At the r2SCAN+rVV10 level, Tl3ScPu2S6 in C2/m shows a hole mass (along b) of 27 m_e.

At the r2SCAN+U level, monoclinic CaO$_{13}$P$_{3}$V$_{3}$ in P2$_{1}$ shows a hole mass (along b) of 2.1 m_e.

According to DFT-r2SCAN, SrSnO3 in P4/mbm has a hole mass (in the ab plane) of 2.7 m_e and a hole mass (along c) of 0.99 m_e.

At the r2SCAN+rVV10 level, monoclinic Cs$_{2}$Pm$_{2}$PuS$_{6}$ in C2/m shows a hole mass (along b) of 1.7 m_e, a hole mass (along a) of 2.0 m_e and a hole mass (normal to the ab plane) of 14 m_e.